DFT results

r2SCAN predicts that a Zn atom (with a share of the trapped electrons; neighbours O at 1.97, 1.98 and 2.02 Å; nearest metal Zn at 2.34 Å; 3.72 Å from the defect) at interstitial H (charge -1; as a hydroxyl; nearest metals Zn at 2.4 Å, Zn at 2.5 Å, Ga at 2.8 Å, Ga at 2.9 Å and Zn at 2.9 Å) in amorphous multicomponent oxide with In, Ga and Zn cations in a mole ratio of 1:3:6 (remark: a learned potential made the glass; it may ionize in a larger cell; metals trap two of the electrons, and in HSE06 such forms are almost never as stable as charge +1) has a s-electron gain inside the atomic sphere vs. the same atom with no defect of 0.09. r2SCAN gives an In atom (with a share of the trapped electrons; neighbours O at 2.09, 2.22, 2.25 and 2.26 Å; nearest metal In at 2.68 Å; 2.05 Å from the defect) at an O vacancy (charge 0; the missing O was bonded to 3 In and 1 Ga; nearest metals In at 1.5 Å, In at 2.1 Å, In at 2.4 Å, Ga at 2.8 Å and In at 3.7 Å) in InGaZnO₄ (amorphous, quench rate = 270 K/ps) (remark: a learned potential made the glass) a s-electron gain inside the atomic sphere vs. the same atom with no defect of 0.17. r2SCAN predicts that a Ga atom (with a share of the trapped electrons; neighbours O at 1.84, 1.86 and 1.89 Å; nearest metal In at 2.67 Å; 4.7 Å from the defect) at interstitial H (charge -1; as a hydroxyl; nearest metals Ga at 2.4 Å, In at 2.5 Å, Ga at 3.0 Å, In at 3.3 Å and Ga at 3.3 Å) in amorphous multicomponent oxide with In, Ga and Zn cations in a mole ratio of 1:2:1 (remark: a learned potential made the glass; metals trap two of the electrons, and in HSE06 such forms are almost never as stable as charge +1; includes a lasting rearrangement of the glass) has a s-electron gain inside the atomic sphere vs. the same atom with no defect of 0.06. r2SCAN gives an In atom (with a share of the trapped electrons; neighbours O at 2.12, 2.27, 2.29, 2.34 and 2.36 Å; nearest metal Zn at 2.84 Å; 2.01 Å from the defect) at an O vacancy (charge 0; the missing O was bonded to 3 In; nearest metals In at 2.0 Å, Zn at 2.2 Å, In at 2.4 Å, In at 2.5 Å and In at 2.9 Å) in amorphous multicomponent oxide with In, Ga and Zn cations in a mole ratio of 5:1:3 (remark: a learned potential made the glass; the structure isn't a minimum in HSE06; it may ionize in a larger cell) a s-electron gain inside the atomic sphere vs. the same atom with no defect of 0.09. r2SCAN predicts that a Ga atom (with a share of the trapped electrons; neighbours O at 1.86, 1.93 and 1.99 Å; nearest metal Zn at 2.39 Å; 4.5 Å from the defect) at an O vacancy holding one H (charge -1; as H on metal; the missing O was bonded to 1 Ga and 2 Zn; nearest metals Zn at 1.6 Å, Zn at 1.9 Å, Ga at 2.0 Å, Zn at 2.9 Å and Ga at 3.3 Å) in amorphous multicomponent oxide with In, Ga and Zn cations in a mole ratio of 1:1:2 (remark: a learned potential made the glass; it may ionize in a larger cell; metals trap two of the electrons, and in HSE06 such forms are almost never as stable as charge +1) has a s-electron gain inside the atomic sphere vs. the same atom with no defect of 0.12. r2SCAN gives an In atom (with a share of the trapped electrons; neighbours O at 2.12, 2.15, 2.23 and 2.42 Å; nearest metal In at 2.95 Å; 1.82 Å from the defect) at an O vacancy holding one H (charge -1; as H on metal; the missing O was bonded to 2 In, 1 Ga and 1 Zn; nearest metals In at 1.5 Å, In at 1.8 Å, In at 2.6 Å, In at 2.8 Å and Ga at 3.4 Å) in amorphous multicomponent oxide with In, Ga and Zn cations in a mole ratio of 2:3:1 (remark: a learned potential made the glass; metals trap two of the electrons, and in HSE06 such forms are almost never as stable as charge +1) a s-electron gain inside the atomic sphere vs. the same atom with no defect of 0.12. r2SCAN predicts that a Zn atom (with a share of the trapped electrons; neighbours O at 1.96, 1.99 and 2.04 Å; nearest metal Zn at 2.48 Å; 2.11 Å from the defect) at an O vacancy holding one H (charge -1; as H on metal; the missing O was bonded to 1 In, 1 Ga and 2 Zn; nearest metals Zn at 1.6 Å, In at 1.6 Å, Zn at 2.1 Å, Zn at 2.4 Å and Ga at 2.9 Å) in amorphous multicomponent oxide with In, Ga and Zn cations in a mole ratio of 1:1:4 (remark: a learned potential made the glass; it may ionize in a larger cell; metals trap two of the electrons, and in HSE06 such forms are almost never as stable as charge +1) has a s-electron gain inside the atomic sphere vs. the same atom with no defect of 0.07. r2SCAN gives an In atom (with a share of the trapped electrons; neighbours O at 2.10, 2.10, 2.37 and 2.57 Å; nearest metal In at 2.84 Å; 3.3 Å from the defect) at interstitial H (charge -1; as a hydroxyl; nearest metals Ga at 2.6 Å, Ga at 2.6 Å, In at 2.8 Å, Ga at 3.1 Å and Ga at 3.1 Å) in amorphous indium-gallium oxide (1:5 In:Ga) (remark: a learned potential made the glass; metals trap two of the electrons, and in HSE06 such forms are almost never as stable as charge +1) a s-electron gain inside the atomic sphere vs. the same atom with no defect of 0.15. r2SCAN predicts that an In atom (with a share of the trapped electrons; neighbours O at 2.19, 2.24, 2.27, 2.29 and 2.40 Å; nearest metal In at 2.99 Å; 2.01 Å from the defect) at an O vacancy (charge 0; the missing O was bonded to 4 In; nearest metals In at 1.8 Å, In at 2.0 Å, In at 2.8 Å, In at 2.8 Å and In at 3.7 Å) in amorphous indium-zinc oxide (5:1 In:Zn) (remark: a learned potential made the glass; the structure isn't a minimum in HSE06; it may ionize in a larger cell; includes a lasting rearrangement of the glass) has a s-electron gain inside the atomic sphere vs. the same atom with no defect of 0.10. r2SCAN gives an In atom (with a share of the trapped electrons; neighbours O at 2.16, 2.17 and 2.18 Å; nearest metal Zn at 3.11 Å; 2.23 Å from the defect) at an O vacancy holding one H (charge -1; as H on metal; the missing O was bonded to 2 In and 1 Ga; nearest metals Ga at 1.8 Å, In at 2.2 Å, In at 2.4 Å, Ga at 3.4 Å and Zn at 3.5 Å) in amorphous multicomponent oxide with In, Ga and Zn cations in a mole ratio of 3:1:2 (remark: a learned potential made the glass; it may ionize in a larger cell; metals trap two of the electrons, and in HSE06 such forms are almost never as stable as charge +1) a s-electron gain inside the atomic sphere vs. the same atom with no defect of 0.25. r2SCAN gives an In atom (with a share of the trapped electrons; neighbours O at 2.13, 2.25, 2.43 and 2.45 Å; nearest metal Zn at 2.62 Å; 3.02 Å from the defect) at interstitial H (charge -1; as a hydroxyl; nearest metals Ga at 2.4 Å, Zn at 2.5 Å, Zn at 2.5 Å, Ga at 2.8 Å and In at 3.0 Å) in amorphous multicomponent oxide with In, Ga and Zn cations in a mole ratio of 1:4:1 (remark: a learned potential made the glass; it may ionize in a larger cell; metals trap two of the electrons, and in HSE06 such forms are almost never as stable as charge +1) a s-electron gain inside the atomic sphere vs. the same atom with no defect of 0.25. r2SCAN predicts that an In atom (with a share of the trapped electrons; neighbours O at 2.12, 2.16, 2.18 and 2.57 Å; nearest metal Zn at 2.93 Å; 1.77 Å from the defect) at an O vacancy (charge 0; the missing O was bonded to 2 In and 2 Zn; nearest metals In at 1.8 Å, Zn at 2.0 Å, Zn at 2.1 Å, In at 2.4 Å and Zn at 3.2 Å) in amorphous multicomponent oxide with In, Ga and Zn cations in a mole ratio of 3:1:1 (remark: a learned potential made the glass) has a s-electron gain inside the atomic sphere vs. the same atom with no defect of 0.14. r2SCAN predicts that a Ga atom (with a share of the trapped electrons; neighbours O at 1.81, 1.84, 1.85 and 1.85 Å; nearest metal Ga at 2.80 Å; 2.34 Å from the defect) at an O vacancy (charge 0; the missing O was bonded to 2 Ga and 2 Zn; nearest metals Zn at 1.6 Å, Ga at 1.6 Å, Zn at 2.2 Å, Ga at 2.3 Å and Ga at 3.2 Å) in amorphous gallium-zinc oxide (5:1 Ga:Zn) (remark: a learned potential made the glass) has a s-electron gain inside the atomic sphere vs. the same atom with no defect of 0.05. r2SCAN gives an In atom (with a share of the trapped electrons; neighbours O at 2.17, 2.21 and 2.27 Å; nearest metal In at 2.89 Å; 3.73 Å from the defect) at interstitial H (charge -1; as a hydroxyl; nearest metals Zn at 2.4 Å, Zn at 2.4 Å, Ga at 2.5 Å, Zn at 2.6 Å and Ga at 2.8 Å) in amorphous multicomponent oxide with In, Ga and Zn cations in a mole ratio of 4:2:3 (remark: a learned potential made the glass; it may ionize in a larger cell; metals trap two of the electrons, and in HSE06 such forms are almost never as stable as charge +1) a s-electron gain inside the atomic sphere vs. the same atom with no defect of 0.18. r2SCAN predicts that an In atom (with a share of the trapped electrons; neighbours O at 2.10, 2.10 and 2.13 Å; nearest metal Ga at 2.59 Å; 1.78 Å from the defect) at an O vacancy (charge 0; the missing O was bonded to 2 In and 1 Ga; nearest metals Ga at 1.5 Å, In at 1.8 Å, Zn at 3.2 Å, In at 3.3 Å and Zn at 3.4 Å) in amorphous multicomponent oxide with In, Ga and Zn cations in a mole ratio of 5:1:6 (remark: a learned potential made the glass; includes a lasting rearrangement of the glass) has a s-electron gain inside the atomic sphere vs. the same atom with no defect of 0.11. r2SCAN gives a Ga atom (with a share of the trapped electrons; neighbours O at 1.87, 1.90 and 1.93 Å; nearest metal Ga at 2.46 Å; 1.66 Å from the defect) at an O vacancy (charge 0; the missing O was bonded to 3 Ga; nearest metals Ga at 1.7 Å, Ga at 1.9 Å, Ga at 3.1 Å, Ga at 3.2 Å and Ga at 3.7 Å) in amorphous Ga2O3 (remark: a learned potential made the glass; includes a lasting rearrangement of the glass) a s-electron gain inside the atomic sphere vs. the same atom with no defect of 0.10. r2SCAN gives a Ga atom (with a share of the trapped electrons; neighbours O at 1.83, 1.89 and 1.95 Å; nearest metal In at 2.63 Å; 2.14 Å from the defect) at an O vacancy holding one H (charge -1; as H on metal; the missing O was bonded to 2 In, 1 Ga and 1 Zn; nearest metals In at 2.1 Å, Zn at 2.1 Å, Ga at 2.1 Å, In at 2.2 Å and Zn at 3.3 Å) in amorphous In-Ga-Zn oxide (In:Ga:Zn = 2:1:3) (remark: a learned potential made the glass; metals trap two of the electrons, and in HSE06 such forms are almost never as stable as charge +1; includes a lasting rearrangement of the glass) a s-electron gain inside the atomic sphere vs. the same atom with no defect of 0.11. r2SCAN predicts that an In atom (with a share of the trapped electrons; neighbours O at 2.12, 2.22, 2.24, 2.27 and 2.61 Å; nearest metal In at 2.79 Å; 5.37 Å from the defect) at an O vacancy holding one H (charge -1; as H on metal; the missing O was bonded to 3 In and 1 Ga; nearest metals Ga at 1.6 Å, In at 2.3 Å, In at 2.6 Å, In at 3.0 Å and In at 3.6 Å) in amorphous indium-gallium oxide (3:1 In:Ga) (remark: a learned potential made the glass; it may ionize in a larger cell; metals trap two of the electrons, and in HSE06 such forms are almost never as stable as charge +1) has a s-electron gain inside the atomic sphere vs. the same atom with no defect of 0.12. r2SCAN predicts that an In atom (with a share of the trapped electrons; neighbours O at 2.07, 2.18 and 2.22 Å; nearest metal In at 2.84 Å; 1.69 Å from the defect) at an O vacancy (charge 0; the missing O was bonded to 4 In; nearest metals In at 1.7 Å, In at 1.8 Å, In at 2.5 Å, Zn at 2.9 Å and In at 2.9 Å) in amorphous indium-zinc oxide (1:2 In:Zn) (remark: a learned potential made the glass; includes a lasting rearrangement of the glass) has a s-electron gain inside the atomic sphere vs. the same atom with no defect of 0.14. r2SCAN predicts that an In atom (with a share of the trapped electrons; neighbours O at 2.09, 2.18, 2.23 and 2.49 Å; nearest metal Zn at 3.06 Å; 1.69 Å from the defect) at an O vacancy (charge 0; the missing O was bonded to 3 In and 1 Zn; nearest metals In at 1.7 Å, In at 2.1 Å, Zn at 2.3 Å, In at 2.4 Å and Zn at 3.3 Å) in amorphous multicomponent oxide with In, Ga and Zn cations in a mole ratio of 4:1:1 (remark: a learned potential made the glass; it may ionize in a larger cell) has a s-electron gain inside the atomic sphere vs. the same atom with no defect of 0.14. r2SCAN predicts that an In atom (with a share of the trapped electrons; neighbours O at 2.19, 2.20, 2.23 and 2.28 Å; nearest metal Zn at 2.91 Å; 1.93 Å from the defect) at an O vacancy (charge 0; the missing O was bonded to 3 In; nearest metals In at 1.8 Å, In at 1.9 Å, In at 2.3 Å, Zn at 3.1 Å and Zn at 3.2 Å) in amorphous indium-zinc oxide (1:5 In:Zn) (remark: a learned potential made the glass) has a s-electron gain inside the atomic sphere vs. the same atom with no defect of 0.07. r2SCAN predicts that an In atom (with a share of the trapped electrons; neighbours O at 2.16, 2.16, 2.24 and 2.48 Å; nearest metal In at 2.73 Å; 2.77 Å from the defect) at interstitial H (charge -1; as a hydroxyl; nearest metals In at 2.7 Å, In at 2.8 Å, In at 2.9 Å, Ga at 2.9 Å and Ga at 2.9 Å) in amorphous multicomponent oxide with In, Ga and Zn cations in a mole ratio of 2:1:1 (remark: a learned potential made the glass; metals trap two of the electrons, and in HSE06 such forms are almost never as stable as charge +1; includes a lasting rearrangement of the glass) has a s-electron gain inside the atomic sphere vs. the same atom with no defect of 0.14. r2SCAN predicts that an In atom (with a share of the trapped electrons; neighbours O at 2.13, 2.15, 2.16 and 2.44 Å; nearest metal Ga at 2.69 Å; 3.5 Å from the defect) at interstitial H (charge -1; as a hydroxyl; nearest metals Zn at 2.5 Å, In at 2.6 Å, In at 2.6 Å, Zn at 2.9 Å and Ga at 3.0 Å) in amorphous multicomponent oxide with In, Ga and Zn cations in a mole ratio of 2:2:1 (remark: a learned potential made the glass; metals trap two of the electrons, and in HSE06 such forms are almost never as stable as charge +1; includes a lasting rearrangement of the glass) has a s-electron gain inside the atomic sphere vs. the same atom with no defect of 0.13. r2SCAN gives a Ga atom (with a share of the trapped electrons; neighbours O at 1.84, 1.85 and 1.89 Å; nearest metal Ga at 2.87 Å; 1.67 Å from the defect) at an O vacancy (charge 0; the missing O was bonded to 2 Ga and 1 Zn; nearest metals Ga at 1.6 Å, Ga at 1.7 Å, Zn at 1.8 Å, Ga at 3.7 Å and Zn at 3.9 Å) in amorphous multicomponent oxide with In, Ga and Zn cations in a mole ratio of 1:3:2 (remark: a learned potential made the glass) a s-electron gain inside the atomic sphere vs. the same atom with no defect of 0.04.